Compound	Space group	System	Method	Remark	Lowest frequency of resonant phonon scattering, identified from phase shifts, sharp or broad [THz]
cubic diamond (C)	-	aluminum at a substitutional site, charge state -1	HSE06 (partly with r2SCAN force constants) + T-matrix	not checked against measurements	12
MgO	-	copper at the magnesium position, charge state -1	PBEsol (partly with r2SCAN force constants) + T-matrix	not checked against measurements; the defect's scattering is probably a little low; a charged defect's resonance can depend on the cell's size	2.8
sapphire (Al2O3)	-	tin at the aluminum position, charge state +1	r2SCAN + T-matrix	not checked against measurements; the defect's scattering is probably a little low; a charged defect's resonance can depend on the cell's size	4.9
β-CSi	-	platinum at the carbon position, neutral charge state	HSE06 (partly with r2SCAN force constants) + T-matrix	not checked against measurements; from a small supercell, whose images affect the defect strongly	3.2
GaInO4Zn	No. 160	zirconium at the zinc position, modeled as ordered, charge state q = +2	r2SCAN + T-matrix	not checked against measurements; the defect's scattering is probably a little low; a charged defect's resonance can depend on the cell's size; the real, disordered material conducts heat much less well	5.3
GaN	-	hafnium at the gallium position, charge state +1	r2SCAN + T-matrix	not checked against measurements; the defect's scattering is probably a little low; a charged defect's resonance can depend on the cell's size	3.1